Computed values

* a-SiCN:H with 39 at.% H (modeled as Si36N22C28H54), reaction Si-N + CH3OH → Si-OCH3 + H-N of one molecule with one Si-N bond, at one 1.79 Å bond picked for a low product, with the attacked Si bonded to 4 N, and the leaving N to 3 Si at angles of 112° and 127° to the bond, with the molecule beside it, before it reacts: r²SCAN+rVV10 (remark: the glass is a bond-switching model) QTAIM charge of the attacked Si center 3.08 e, atoms-in-molecules (AIM) net charge of the leaving nitrogen -2.32 e, net Bader charge on the reacting molecule's O -1.15 e, q_Bader(transferred H) 0.59 e
* low-k organosilicate glass (SiCOH) with a 2:3 CH3:Si ratio (Si27C18O45H54 supercell), reaction Si-O + HBr → Si-Br + H-O of one molecule with one Si-O bond, in the transition state, for a 1.62 Å bond chosen as representative, where the Si under attack is bound to 3 O and 1 C and the departing O to 2 Si at 150° to the bond: r²SCAN+rVV10 (remark: the glass is a bond-switching model) QTAIM charge of the attacked Si center 2.98 e, atoms-in-molecules (AIM) net charge of the leaving oxygen -1.44 e, net Bader charge on the reacting molecule's Br -0.68 e, q_Bader(transferred H) 0.64 e
* a-SiC:H with 42 at.% H (modeled as Si40C44H60), reaction Si-C + HF → Si-F + H-C of one molecule with one Si-C bond, at one 1.9 Å bond picked for a low transition state, with the attacked Si bonded to 4 C, and the leaving C to 4 Si at angles of 84°, 104° and 136° to the bond, in the product: r²SCAN+rVV10 (remark: the glass is a bond-switching model) QTAIM charge of the attacked Si center 2.89 e, atoms-in-molecules (AIM) net charge of the leaving carbon -2.08 e, net Bader charge on the reacting molecule's F -0.88 e, q_Bader(transferred H) 0.02 e